First-principles data

| Formula | Symmetry | System | Method | Result | lab value |
|---|---|---|---|---|---|
| Zr2Rh2Ag | P4/mbm | - | DFT (PBEsol) | formation energy -0.58 eV/atom | - |
| β-cristobalite SiO2 | I-42d | Be substituting for Si, 1 in 16 | HSE06 hybrid DFT | calculated widest gap near the Fermi level 5.091 eV; calculated gap between filled and empty levels 2.069 eV; net spin moment of the cell 2 μB; largest spin moment on one atom 0.396 μB | undoped SiO2 (phase not stated): band gap = 9.0 eV (indirect) |